First-principles data

crystal, system, theory, mean length of the Al atom's bonds to the host (in the second atomic layer (a fourfold site)) [Å], mean length of the Al atom's bonds to the host (in the second atomic layer (a threefold site)) [Å], mean Al-host bond length in the third subsurface layer [Å], average Al–host bond length for Al in the sixth atomic layer [Å]
clean InAs(001)-β2(2×4), "neutral Al atom on In's site, 2.96 nm² cell", r2SCAN+rVV10, 2.53, 2.44, 2.47, 2.47